## reaction Co(EtCp)* + H* → Co* + EtCpH* on Co/Si-terminated CoSi2(110), EtCpH: 1-ethylcyclopentadiene
rev-vdW-DF2 results
Co-C distance in the transition state (breaking bond): 2.25 Å
C-H distance in the transition state (forming bond): 1.47 Å
magnitude of the transition state's imaginary frequency (rigid slab): 1070 cm-1
net Bader charge on the adsorbate in the transition state: -0.28 e
zero-point correction to the forward barrier: -0.14 eV